Computed values

Crystal, Space group, Case, Functional, Remark, Result
electron-attachment-induced cleavage of vapor-phase ZrOI2 into neutral ZrI2 and the atomic oxygen anion, -, -, PBE0-D3(BJ)//ωB97X-D3(BJ), not checked against measurements, thermochemical threshold at 0 K 6.04 eV
hydroxyl-terminated beta-Ga2O3(010) with 5.8 terminal and 5.8 bridged OH per nm², -, "band of the bend of OH bonded to two Ga (the highest in wavenumber of 6 such; 2 modes per cell), cell area 1.4 nm²", rev-vdW-DF2, not checked against measurements, "integrated IR absorption intensity per cell, polarised along the surface normal 0.0 km/mol"
gas-phase reaction SiMe3I → SiMe2I + Me, -, -, a collision-limit estimate on r2SCAN-D4//PBE0-D3(BJ), not checked against measurements, log10 of the upper limit to the high-pressure-limit rate constant (s⁻¹) at 200 °C -19.4; log10 of the upper limit to the high-pressure-limit rate constant (s⁻¹) at 300 °C -12.7; log10 of the upper limit to the high-pressure-limit rate constant (s⁻¹) at 400 °C -8.0
otherwise H-covered 4H-SiC(000-1), -, "reaction SiH2Cl2(g) → SiHCl2* + H* (dissociative adsorption) at two neighbouring top atoms (bare C and bare C), 0.98 nm² surface cell", HSE06-D3(BJ)//r2SCAN+rVV10, r2SCAN+rVV10 missed its lab check on barriers; a spin crossing wasn't calculated, "barrier height referenced to the adsorbed state 0.12 eV; relative energy of the transition state (zero = separated reactants) -0.43 eV; barrier for the reverse reaction 4.50 eV; overall reaction barrier, maximum energy rise from any state to a subsequent state 0.12 eV"
N2 adsorbed on the Ni(111) surface, -, -, optB88-vdW//rev-vdW-DF2, the same calculation in rev-vdW-DF2 missed its lab check, adsorption energy ΔE_ads (exothermic negative) -0.53 eV; formation energy referenced to gas-phase NH3 and H2 1.01 eV
near-interface oxygen vacancy in a-HfO2/a-In2O3, -, "6.5 Å into the amorphous In2O3 from interface 1, total charge 0, reaction: the O vacancy + H2 → 2 H on its cations", RPBE, one path at one site in one model; not checked against measurements, "FS energy referenced to the separated reactants, neutral site and gas-phase H2 1.10 eV"
gallium arsenide, -, "Cu interstitial (Cu_{i}), +1 charge state, 1 × 10²⁰ defects per cm³, at 300 K within the relaxation time approximation, excluding scattering by free carriers", r2SCAN + T-matrix and Boltzmann transport, "this method missed its lab check on dopants that give free carriers; the defect's scattering is probably a little low; rough, as an atom is too loosely held to be harmonic", frequency below which phonons contribute 50% of κ_L 1.6 THz; MFP at the 50% point of the phonon thermal conductivity accumulation function 170 nm
gas-phase negative ion formation via e⁻ + SnOCl2 → SnOCl⁻ + Cl, -, -, ωB97M-V//ωB97X-D3(BJ), not checked against measurements, thermochemical threshold at 0 K -0.44 eV
amorphous indium gallium zinc oxide with an atomic ratio of In:Ga:Zn = 3:1:1, -, "O atom (bonded to 1 In and 2 Zn; 3.91 Å from the defect) at interstitial H (charge -1; as H on metal; nearest metals In at 1.8 Å, Ga at 1.9 Å, In at 2.8 Å, In at 3.0 Å and In at 3.2 Å)", LAK on r2SCAN geometries, such values missed their lab check; a learned potential made the glass; usually not the lowest form at this charge, ¹⁷O quadrupole coupling constant (C_Q) 3.24 MHz
interstitial H in amorphous Ga-Zn-O with an Ga/Zn atomic ratio of 1/2, -, -, DD-PBE0, "a learned potential made the glass; not checked against measurements; some of its traps are shallow in r2SCAN, and may ionise in a larger cell", "standard deviation of the ε(+1/-1) transition level across defect sites 0.16 eV; σ of ε(+1/-1) over sites, after any downhill hop at each charge 0.17 eV"
interstitial O in amorphous In-Ga-O with an In/Ga atomic ratio of 1/2, -, "local structure when q = 0: peroxide unit, O–Ga/O–In = 1.95/2.25 Å for one O and 1.97/2.30 Å for the other", DD-PBE0, "a learned potential made the glass; not checked against measurements, and a related check on crystals missed; a single hole may be bound too weakly; one site in one model; includes a lasting rearrangement of the glass; a lower form of another sort isn't counted", acceptor level (0/−) below E_c 1.15 eV; double acceptor level (−/2−) below E_c 2.14 eV; acceptor level (0/−) above E_v 2.65 eV; double acceptor level (−/2−) above E_v 1.66 eV
reaction 1/2 [Cu(Me-amd)]2(g) → Cu(s) + CH3CHNCH3(g) + HCN(g) + 1/2 H2(g), -, "Me-amd: N,N'-dimethylacetamidinate", RPBE//rev-vdW-DF2, "this method missed its lab check, putting depositions too far uphill", "reaction energy (electronic) 0.99 eV; ΔG_rxn (200 °C, each gas at 1 bar) -0.76 eV; ΔG_rxn (300 °C, each gas at 1 bar) -1.07 eV; ΔG_rxn (400 °C, each gas at 1 bar) -1.38 eV"
the second transition state in the aqueous cleavage of the Ge-Si bond of Ge(OSiH3)3-SiH3 (a cluster model of SiGe under its native oxide) by HF2⁻, -, "3 further explicit waters, etchant at 1 mol/L, associative path; at this point: Ge-F forms and H transfer", B3LYP-D4/C-PCM, -, r(Ge–Si_leaving) 2.388 Å; modulus of the imaginary frequency ω_i 95 cm⁻¹; interatomic distance r(Ge-F) for the developing bond 2.289 Å; angle between the incoming and leaving groups at the reaction center 78 deg
CuAu-I ordered In0.5Ga0.5As, #115, "H–H complex (H_{i}–H_{i}), ordered alloy, lowest-energy configuration for each charge state", DD-r2SCAN, not checked against measurements, "relaxation volume in charge state 0 6.2 Å3; biaxial strain coefficient of the formation energy, (001) plane, tensile strain positive, charge state q = 0 -23 meV/%; slope of the formation energy with tensile strain under uniaxial stress along [100] of the tetragonal cell, charge 0 -11 meV/%"
gaseous SbH2(tBu), -, name: (tert-butyl)dihydridoantimony, PBE0-D3(BJ)//ωB97X-D3(BJ), not checked against measurements; the ion is at best metastable, adiabatic electron affinity EA_ad -0.46 eV; anion vertical detachment energy 0.66 eV
wurtzite AlN, P63mc, "As on N's site, charge +3, spin 1/2, about C1 symmetry, nucleus: Al with 3 N at 1.83 to 1.84 Å and 1 As at 2.53 Å, 2.53 Å from the atom with the most spin", HSE06, the isotropic part lacks core polarization, ²⁷Al isotropic hyperfine coupling constant -4.39 MHz; ²⁷Al anisotropic hyperfine constant b (A∥ = a + 2b) 7.71 MHz
alpha-Al2O3, R-3c, "interstitial H next to interstitial O, charge +1", r2SCAN, -, net Bader charge of one oxygen atom located 0.7 Å from the centre of the defect -0.88 e; net Bader charge of one oxygen atom located 1.7 Å from the centre of the defect -1.59 e; net Bader charge of one oxygen atom located 1.8 Å from the centre of the defect -0.85 e; average partial charge from Bader analysis of 3 aluminum atoms 2.2 Å away from the defect center 2.51 e; net Bader charge of one oxygen atom located 2.2 Å from the centre of the defect -1.65 e; net Bader charge of one oxygen atom located 2.3 Å from the centre of the defect -1.67 e
A-type lanthana, -, "oxygen divacancy (V_{O}–V_{O}), charge -3, spin 3/2, on the O site with 4 La at a mean 2.39 Å and the O site with 4 La at a mean 2.39 Å, about C2h symmetry, nucleus: O with 4 La at 2.34 to 2.44 Å, 4.65 Å from the atom with the most spin, mean of 4 alike", HSE06, "the ground state is unsure; the sign means little, as η is near 1", ¹⁷O NQCC -0.55 MHz; EFG asymmetry parameter η 1
NaCl-type GaN with 16.7% Zn and 16.7% Zr substitution on the cation sublattice, -, "zero stress, one Ga32Zn8Zr8N48 special quasirandom structure (SQS)", r2SCAN, the same calculation in r2SCAN+rVV10 missed its lab check, ΔE vs. wurtzite (B4) 578.6 meV per formula unit
amorphous SiO2 surface bearing 4.1 OH groups per nm², -, "H2O adsorbed on a full inhibitor layer of acetic acid (bound by AcOH + OH* → C2H3O2* + H2O; 3.4 per nm²), 1.45 nm² supercell", r2SCAN+rVV10, one patch of a glass that a learned potential made; the slab has a lower form, "adsorption-induced dipole moment per cell, positive if its positive end points away from the surface -0.17 e Å; ZPE correction to E_ads 0.11 eV; entropy change upon adsorption within the harmonic approximation, T = 250 °C, p = 1 bar -145 J/(mol K)"
gas-phase reaction SnH3(NCO) → SnH3 + NCO, -, -, a collision-limit estimate on CCSD(T)//PBE0-D3(BJ), not checked against measurements, log10 of the upper limit to the high-pressure-limit rate constant (s⁻¹) at 200 °C -24.5; log10 of the upper limit to the high-pressure-limit rate constant (s⁻¹) at 300 °C -17.2; log10 of the upper limit to the high-pressure-limit rate constant (s⁻¹) at 400 °C -12.1
diamond cubic Si, Fd-3m, "Pd on Si's site, net spin 1 μB at charge +1 and 0 μB at charge 0", DD-r2SCAN, the spin is unsure, ΔQ in the one-dimensional configuration coordinate diagram (+1/0) 2.64 amu^½ Å; largest single-atom relaxation between charge states +1 and 0 0.16 Å
sinoite (disilicon dinitride oxide), -, "Fe-for-Si substitution (Fe_{Si}), best-case growth conditions for incorporation, μ_Fe = 0 eV and μ_Si = -1.69 eV with the elemental standard states as zero", r2SCAN with HSE06 band edges, not checked against measurements, formation energy E_f of the defect with charge +2 for a Fermi level at the top of the valence band 2.98 eV; formation energy E_f of the defect with charge +1 for a Fermi level at the top of the valence band 2.97 eV; formation energy E_f of the defect with charge 0 for a Fermi level at the top of the valence band 3.81 eV; formation energy E_f of the defect with charge -1 for a Fermi level at the top of the valence band 5.55 eV; defect formation energy E^f for a mid-gap Fermi level 2.24 eV
TiI4 adsorbed on the clean C54 TiSi2(001) surface, -, "molecular adsorbate, areal density 0.64 nm⁻²", r2SCAN+rVV10, "partly dissociated, with a bond stretched by over 18%; the thin slab distorts; the surface is metastable, as it has a lower form", "Q_Bader(adsorbate), net -0.94 e; ΔΦ 0.44 eV"